Calculated properties

Q: What does DD-PBE0 give for interstitial Cu at the Σ5 (001) twist grain boundary in diamond-cubic Si (charge state q = +1, one solute per 1.48 nm² of boundary) (remark: not checked against measurements; no finite-size charge correction)?
A: The segregation energy from an interstitial site in bulk Si (negative if bound) (most stable site) is -0.63 eV.